Calculated properties

When Bi$_{3}$Na$_{3}$O$_{8}$ [C2/m, #12] is calculated with r²SCAN, the net magnetic moment μ is 0.00 μB per atom. We ran GGA-PBE on KFeAlH6 [F-43m] (no spin) and found that its atomic volume is 9.7 Å³/atom.